Calculated properties

cubic Li$_{2}$CuSb (F-43m), temperature: 300; Boltzmann equation in r²SCAN+rVV10; mean lattice thermal conductivity at 300 K by the Boltzmann equation in r2SCAN 4.62 W/(m K); lattice thermal conductivity in its worst direction at 300 K by the Boltzmann equation in r2SCAN 4.62 W/(m K); ratio of the best direction's lattice thermal conductivity to the worst's at 300 K by the Boltzmann equation in r2SCAN 1.00; mean width of the phonons, as a share of their frequency, at 300 K by the Boltzmann equation in r2SCAN 2.76 %; share of the lattice thermal conductivity that is tunnelling between modes at 300 K by the Boltzmann equation in r2SCAN 4.94 %
trigonal WBSe$_{3}$ (P-3m1), (0001) slab; r²SCAN+rVV10; ionization potential 5.0 eV
Zr3Rh2IrIn3 (P-6), (10-10) surface; LDA; surface energy 1.9 J/m²
monoclinic K$_{3}$TlF$_{6}$ (P2$_{1}$/c); r²SCAN+rVV10; formation energy -2.7 eV per atom